Calculated properties

9R metallic lithium, +1% uniaxial strain along [0001] | BLYP | lowest Γ-point phonon frequency excluding acoustic modes (imaginary reported as negative) 108.0 cm^-1